| compound | space group | case | method | result |
|---|---|---|---|---|
| Bi$_{3}$Sb$_{3}$S$_{2}$Te$_{7}$ | P1, No. 1 | - | LDA | computed band gap 0.62 eV |
| CaSnS$_{2}$ | P4/nmm, No. 129 | lead dopant on a tin site ($\mathrm{Pb_{Sn}}$), 1 of 8 replaced | DSH | computed widest gap near the Fermi level 0.830 eV; computed gap between filled and empty levels 0.830 eV |